r²SCAN gives CuEuF4 (No. 140) a formation energy of -3.11 eV per atom.
r2SCAN+rVV10 gives AsCdCs (No. 63) a formation energy of -0.53 eV per atom.
r²SCAN gives C5Cs3N5Rb2S5 (No. 8) a formation energy of -0.52 eV per atom.
PBE gives BCs3O3 (No. 63) a formation energy of -1.87 eV per atom.
PBE gives Ni5Sn4Zr4 (No. 160) a formation energy of -0.61 eV per atom.
r²SCAN predicts that GdIrP (I41md) has a formation energy of -1.30 eV per atom.
r²SCAN gives Be3P2 (I-42d) a formation energy of -0.33 eV per atom.
r²SCAN predicts that AgF4Ho (No. 141) has a formation energy of -3.36 eV per atom.